GGA-PBEsol gives V_Pt⁰ in rhombohedral platinum nickel germanide Pt₂NiGe₄ (R3̄m) (28-atom supercell) an average DOS within approximately ±0.4 eV of the Fermi level of 0.394 states/eV per atom. r²SCAN predicts that Na_Li (site 1 of 2) in Föppl-structure LiO (on 1 of 36 sublattice sites) has a substitution energy E_sub of 0.89 eV. r²SCAN predicts that a (001) film of NbGaF6 (about 13 Å thick (on the ordered crystal's own axes)) has an electron affinity χ of 4.45 eV. PBEsol+DMFT gives spinel Mg₂VO₄ a largest screened d-shell local moment in the paramagnetic phase of 0.971 μ_B and a largest instantaneous d-electron local moment of 1.526 μ_B. r²SCAN gives the (001) surface of LiTlHgTe2 (C2/m) (9.1 Å film) an electron affinity χ of 3.47 eV. HSE predicts that the monoclinic La-Rh-In compound La₃Rh₂In₃ (010) surface (C2/m) (7.2 Å thick film) has a computed E_gap of 0.00 eV. GGA-PBEsol gives C substituting for N in Ca2IrInN (P4/mmm) (1 in 6) an average DOS within approximately ±0.4 eV of the Fermi level of 0.422 states/eV per atom. WC gives MnCo4Ga3 (R-3m) (remark: doubtful: the average over energy may be far from the value at the Fermi level itself, and can even change the other way) an electron spin polarization in an energy window around EF of 33.12 %. GGA-PBEsol predicts that the monoclinic Sc₃AsTe (010) surface (P2₁/m) (5.9 Å thick film) has a surface energy of 1.27 J/m2. HSE predicts that a neutral Cu vacancy in CaCu2P2 (I4/mmm) (25-atom cell) has an average DOS within approximately ±0.4 eV of the Fermi level of 0.101 states/eV per atom. r²SCAN gives the orthorhombic In-Sn compound In₂Sn₅ (010) surface (Immm) (11.2 Å thick film) a workfunction of 4.16 eV. GGA-PBEsol gives monoclinic ZrU₃S₄Se₄ (Pm) an enthalpy of formation of -1.30 eV atom⁻¹.